Simulation summary

Task: estimate the HSE06 result for Rb2LiLuF6 (No. 225).
Answer: computed energy gap 9.20 eV

Task: estimate the r2SCAN+rVV10 result for Sr2HfGeO6 (P63/mmc).
Answer: computed energy gap 4.96 eV

Q: What does r2SCAN+rVV10 give for Rb2AuBi (Cmcm)?
A: The computed energy gap is 1.24 eV.

Task: estimate the HSE06 result for CsAg3Tl2P2 (No. 166).
Answer: computed energy gap 1.18 eV

Q: What does r²SCAN give for RbNdTe4 (No. 125) (remark: 4f levels left out)?
A: The computed energy gap is 0.47 eV.

Q: What does r2SCAN+U+rVV10 give for K2MnCl4 (No. 64)?
A: The computed energy gap is 4.64 eV.

Q: What does r²SCAN give for ReAl (P4/nmm) (no spin)?
A: The computed energy gap is 0.00 eV.

Task: estimate the HSE06 result for Li4BiS2Br3 (No. 156).
Answer: computed energy gap 2.22 eV

Task: estimate the r2SCAN+rVV10 result for InSBr (P3m1).
Answer: computed energy gap 2.70 eV

Q: What does HSE06 give for CsAgF3 perovskite?
A: The computed energy gap is 2.17 eV.

Q: What does HSE06 give for RbNaSiF6 (No. 216)?
A: The computed energy gap is 9.57 eV.

Task: estimate the HSE06 result for Li3LaSb2 (No. 164).
Answer: computed energy gap 0.44 eV